When LiCrW2O8 (C2/c) is calculated with r²SCAN+U, the field gradient Vzz (Li) is -0.034 ×10²¹ V/m², the field gradient's asymmetry (Li) is 0.28, the quadrupole coupling size (Li) is 0.033 MHz, the highest NQR line (Li) is 0.017 MHz, the field gradient Vzz (Cr) is -1.15 ×10²¹ V/m² and the field gradient's asymmetry (Cr) is 0.27.
When orthorhombic La₂NCl₂F (Ibam, no. 72) is calculated with DFT-r2SCAN, the field gradient Vzz (F) is -0.97 ×10²¹ V/m² and the field gradient's asymmetry (F) is 0.38.
When Ti3Ni2Pd3 (Immm) is calculated with DFT-r2SCAN, the field gradient Vzz (Ni) is -2.17 ×10²¹ V/m², the field gradient's asymmetry (Ni) is 0.69, the quadrupole coupling size (Ni) is 8.48 MHz and the highest NQR line (Ni) is 4.57 MHz.
We ran DFT-r2SCAN on tetragonal ScIn₂Ga (P4/mmm, no. 123) and found that its field gradient Vzz (Sc) is 0.30 ×10²¹ V/m², its field gradient's asymmetry (Sc) is 0.00, its quadrupole coupling size (Sc) is 1.57 MHz, its highest NQR line (Sc) is 0.337 MHz, its field gradient Vzz (In) is 10.0 ×10²¹ V/m² and its field gradient's asymmetry (In) is 0.32.
We ran r²SCAN+rVV10 on hexagonal K₃Sr₃AlP₄ (P6₃mc, no. 186) and found that its field gradient Vzz (K) is 3.18 ×10²¹ V/m², its field gradient's asymmetry (K) is 0.88, its quadrupole coupling size (K) is 4.63 MHz, its highest NQR line (K) is 2.60 MHz, its field gradient Vzz (Sr) is -4.64 ×10²¹ V/m² and its field gradient's asymmetry (Sr) is 0.44.
We ran r²SCAN+U on orthorhombic SrMg₁₄VO₁₆ (Pmmm, no. 47) and found that its field gradient Vzz (Sr) is -13.1 ×10²¹ V/m², its field gradient's asymmetry (Sr) is 0.20, its quadrupole coupling size (Sr) is 96.8 MHz, its highest NQR line (Sr) is 16.1 MHz, its field gradient Vzz (V) is -7.28 ×10²¹ V/m² and its field gradient's asymmetry (V) is 0.08.
We ran DFT-r2SCAN on trigonal Y₂HfN₃ (P3̄m1, no. 164) and found that its field gradient Vzz (Y) is -2.16 ×10²¹ V/m², its field gradient's asymmetry (Y) is 0.00, its field gradient Vzz (Hf) is 5.02 ×10²¹ V/m², its field gradient's asymmetry (Hf) is 0.00, its quadrupole coupling size (Hf) is 409 MHz and its highest NQR line (Hf) is 87.7 MHz.
When cubic CuTa₄Te₄Se₄ (F4̄3m, no. 216) is calculated with DFT-r2SCAN, the field gradient Vzz (Cu) is 0.00 ×10²¹ V/m², the field gradient Vzz (Ta) is 1.26 ×10²¹ V/m², the field gradient's asymmetry (Ta) is 0.00, the quadrupole coupling size (Ta) is 96.5 MHz, the highest NQR line (Ta) is 20.7 MHz and the field gradient Vzz (Te) is 8.36 ×10²¹ V/m².
When monoclinic La₂Rh₃Cu₇ (P2/m, no. 10) is calculated with DFT-r2SCAN, the field gradient Vzz (La) is 7.53 ×10²¹ V/m², the field gradient's asymmetry (La) is 0.92, the quadrupole coupling size (La) is 37.5 MHz and the highest NQR line (La) is 7.31 MHz.
We ran r²SCAN+U on triclinic CaFeV(P₂O₇)₂ (P1, no. 1) and found that its field gradient Vzz (Ca) is -3.63 ×10²¹ V/m², its field gradient's asymmetry (Ca) is 0.81, its quadrupole coupling size (Ca) is 3.59 MHz, its highest NQR line (Ca) is 0.714 MHz, its field gradient Vzz (Fe) is 3.93 ×10²¹ V/m² and its field gradient's asymmetry (Fe) is 0.88.
We ran DFT-r2SCAN on orthorhombic Ta₂Nb₃Ru (Cmmm, no. 65) and found that its field gradient Vzz (Ru) is -3.26 ×10²¹ V/m², its field gradient's asymmetry (Ru) is 0.48, its quadrupole coupling size (Ru) is 36.3 MHz and its highest NQR line (Ru) is 10.5 MHz.
When monoclinic KNaYCl₅ (C2/c, no. 15) is calculated with r²SCAN+rVV10, the field gradient Vzz (K) is -2.28 ×10²¹ V/m², the field gradient's asymmetry (K) is 0.26, the quadrupole coupling size (K) is 3.32 MHz, the highest NQR line (K) is 1.68 MHz, the field gradient Vzz (Na) is 0.68 ×10²¹ V/m² and the field gradient's asymmetry (Na) is 0.30.
When monoclinic Ni₅B₂ (C2/c, no. 15) is calculated with DFT-r2SCAN, the field gradient Vzz (B) is -0.33 ×10²¹ V/m², the field gradient's asymmetry (B) is 0.33, the quadrupole coupling size (B) is 0.326 MHz and the highest NQR line (B) is 0.166 MHz.
We ran r²SCAN+U+rVV10 on tetragonal Cs₂CuCdBr₆ (I4/mmm, no. 139) and found that its field gradient Vzz (Cs) is 0.56 ×10²¹ V/m², its field gradient's asymmetry (Cs) is 0.00, its quadrupole coupling size (Cs) is 0.047 MHz, its highest NQR line (Cs) is 0.010 MHz, its field gradient Vzz (Cu) is -10.2 ×10²¹ V/m² and its field gradient's asymmetry (Cu) is 0.00.
When tetragonal CaFeNiP₂ (I4̄m2, no. 119) is calculated with DFT-r2SCAN, the field gradient Vzz (Ni) is 0.64 ×10²¹ V/m², the field gradient's asymmetry (Ni) is 0.64, the quadrupole coupling size (Ni) is 2.50 MHz, the highest NQR line (Ni) is 1.33 MHz, the field gradient Vzz (P) is 6.14 ×10²¹ V/m² and the field gradient's asymmetry (P) is 0.25.
When orthorhombic PdPtAg₁₄ (Amm2, no. 38) is calculated with DFT-r2SCAN, the field gradient Vzz (Pd) is -3.29 ×10²¹ V/m², the field gradient's asymmetry (Pd) is 0.34, the quadrupole coupling size (Pd) is 52.5 MHz and the highest NQR line (Pd) is 15.4 MHz.
When monoclinic Mg₂Ir₂Ge (C2/c, no. 15) is calculated with DFT-r2SCAN, the field gradient Vzz (Mg) is 1.99 ×10²¹ V/m², the field gradient's asymmetry (Mg) is 0.75, the quadrupole coupling size (Mg) is 9.57 MHz, the highest NQR line (Mg) is 2.64 MHz, the field gradient Vzz (Ge) is -16.2 ×10²¹ V/m² and the field gradient's asymmetry (Ge) is 0.49.
We ran DFT-r2SCAN on K4AgCd3F12 (Im-3m) and found that its field gradient Vzz (K) is 0.25 ×10²¹ V/m², its field gradient's asymmetry (K) is 0.98, its quadrupole coupling size (K) is 0.367 MHz, its highest NQR line (K) is 0.211 MHz, its field gradient Vzz (Ag) is 27.3 ×10²¹ V/m² and its field gradient's asymmetry (Ag) is 0.00.
When tetragonal La₂CoCu₃As₄ (P4̄m2, no. 115) is calculated with DFT-r2SCAN, the field gradient Vzz (La) is -1.51 ×10²¹ V/m², the field gradient's asymmetry (La) is 0.57, the quadrupole coupling size (La) is 7.50 MHz, the highest NQR line (La) is 1.55 MHz, the field gradient Vzz (Co) is -11.6 ×10²¹ V/m² and the field gradient's asymmetry (Co) is 0.09.
We ran r²SCAN+U on monoclinic barium cuprate (C2/m, no. 12) and found that its field gradient Vzz (Ba) is 13.3 ×10²¹ V/m², its field gradient's asymmetry (Ba) is 0.01, its quadrupole coupling size (Ba) is 76.0 MHz, its highest NQR line (Ba) is 38.0 MHz, its field gradient Vzz (Cu) is 20.0 ×10²¹ V/m² and its field gradient's asymmetry (Cu) is 0.19.
When CaAgIrF6 (P-31c) is calculated with DFT-r2SCAN, the field gradient Vzz (F) is 14.4 ×10²¹ V/m² and the field gradient's asymmetry (F) is 0.29.
When RhPtGa3 (Immm) is calculated with DFT-r2SCAN, the field gradient Vzz (Rh) is -6.28 ×10²¹ V/m² and the field gradient's asymmetry (Rh) is 0.03.
When TiRuRh2 (P4/mmm) is calculated with DFT-r2SCAN, the field gradient Vzz (Ti) is 0.39 ×10²¹ V/m², the field gradient's asymmetry (Ti) is 0.00, the quadrupole coupling size (Ti) is 2.30 MHz, the highest NQR line (Ti) is 0.494 MHz, the field gradient Vzz (Ru) is -0.43 ×10²¹ V/m² and the field gradient's asymmetry (Ru) is 0.00.
When tetragonal Ag₄In (I4/m, no. 87) is calculated with DFT-r2SCAN, the field gradient Vzz (Ag) is 1.20 ×10²¹ V/m², the field gradient's asymmetry (Ag) is 0.52, the field gradient Vzz (In) is 1.54 ×10²¹ V/m², the field gradient's asymmetry (In) is 0.00, the quadrupole coupling size (In) is 28.7 MHz and the highest NQR line (In) is 4.79 MHz.